Simulation summary

When the Ir3Sn/Ir(111) system at a strain of +1% and a temperature of 100 °C is calculated with RPBE energies in a Boltzmann average over cells with 0 to 3 CO, the θ_CO is 0.47 ML.

When Ir(111) at −2% strain, 300 °C is calculated with RPBE energies in a Boltzmann average over cells with 0 to 3 CO, the θ_CO is 0.25 ML.